DFT results

1. Pd3Au4 (No. 71): r²SCAN+SOC (remark: doubtful: it includes the strain energy of another functional's geometry) formation energy from the elements -0.11 eV/atom
2. Fe (No. 225): r2SCAN meta-GGA mean density of states in a window of roughly ±0.2 eV centred on EF 0.778 states/eV per atom, average Fermi velocity 4.083 10⁵ m/s, spin polarization near the Fermi level -69.05 %
3. CrZn4, thin (110)-oriented layer, ~13 Å thick ({210} of the parent cubic lattice), outermost Zn replaced by Ag: DFT (PBEsol) mean density of states in a window of roughly ±0.2 eV centred on EF 0.373 states/eV per atom, spin polarization near the Fermi level -9.04 %
4. La4NiPd3Zn2 (Cm): r2SCAN meta-GGA polycrystalline P-wave velocity 3.635 km/s, transverse elastic wave velocity in the polycrystal 1.596 km/s, Debye temperature (elastic) 190.6 K
5. MgHgZnSe3 (No. 156), neutral interstitial F, 24-atom host supercell: HSE06 hybrid DFT calculated width of the largest electronic gap close to EF 1.407 eV, calculated E_LUMO − E_HOMO 0.000 eV
6. SbPS4 (C2221), (110) surface, 10.9 Å film: HISS+SOC (remark: doubtful: the cells may differ in a second way, such as a distortion that only some of them made, so their differences needn't come from the stated change) ionization energy 7.12 eV
7. Ta5Co (No. 65), (010)-oriented surface, film 6.6 angstroms in thickness: r²SCAN+rVV10 γ_surf 3.05 J m⁻²
8. PdRhSe3 (No. 148): WC mean density of states in a window of roughly ±0.4 eV centred on EF 0.568 states/eV per atom